Task: estimate the r2SCAN result for ZrVZn4 [F-43m, no. 216].
Answer: absorption of a small sphere in water (400 to 700 nm) 12 μm²/μm³ and absorption of a small sphere in water (700 to 1350 nm) 3.3 μm²/μm³